Computed values

[DFT (r2SCAN)] Ga-Zn-O in the amorphous phase (Ga:Zn at. ratio 1:5), Zn atom (bonded to 4 O; 3.09 Å from the defect) at interstitial H (charge -1; as a hydroxyl; nearest metals Zn at 2.2 Å, Ga at 2.3 Å, Zn at 2.5 Å, Zn at 2.6 Å and Zn at 2.7 Å) (remark: such values missed their lab check; a learned potential made the glass; metals trap two of the electrons, and in HSE06 such forms are almost never as stable as charge +1; includes a lasting rearrangement of the glass): ⁶⁷Zn quadrupolar coupling constant C_Q = 13.0 MHz, electric field gradient asymmetry parameter = 0.70
[transition-state theory on ωB97M-V//r2SCAN+rVV10 with a CCSD(T) cluster correction] β-phase Si₃N₄(0001) with surface group densities of 6.0 nm⁻² (NH₂) and 6.0 nm⁻² (NH), reaction N-GaMe2* + NH3 → N-GaMe(NH2)* + CH4 (co-reactant's ligand exchange; following N-H* + GaMe3 → N-GaMe2* + CH4; the grafted Ga is bonded to one N and one NH2 of the surface), 1.50 nm² slab cell (remark: r2SCAN+rVV10 missed its lab check on barriers): log10 of the rate coefficient in s⁻¹ for crossing the barrier out of the adsorbed state at 300 °C = -0.4, log10 of the rate coefficient in s⁻¹ for crossing the barrier out of the adsorbed state at 400 °C = 1.8
[PBEsol on r2SCAN geometries] Ru on Ta's site in amorphous Ta50N32O18, mean over sites (remark: not checked against measurements; a learned potential made the glass; some hops differ from the host atom's; sites were chosen for an easy hop of the host's atom): dopant–vacancy pair binding energy, adjacent Ta vacancy, positive if attractive = -0.32 eV
[PBE0-D3(BJ)/SMD//B3LYP-D4 with 12 explicit outer waters] aqueous half-reaction [Ce(OH)4(H2O)2] + H⁺ + e⁻ ⇌ [Ce(OH)3(H2O)3] (remark: the method's mean absolute error on like measurements is 0.19 V): standard reduction potential E° versus the standard hydrogen electrode = 1.54 V